DFT results

Crystal & Case & Functional & Remark & Absolute IR intensity A per cell (E ∥ surface, both directions summed) [km/mol] \\
\hline
amorphous SiO₂ with a surface OH density of 4.1 nm⁻² & band of the O-H stretch of weakly hydrogen-bonded OH bonded to Si (one mode per cell) at the reacting site after the step O-H* + O-Si(nPr)Cl2* → (O)2Si(nPr)Cl* + HCl (earlier: Si(nPr)Cl3 binds at O-H and loses Cl as HCl), computational cell 1.5 nm² in area & PBEsol & not checked against measurements; one small patch, and a learned potential made the glass; the product may have lower forms; rough, from few k-points & 460 \\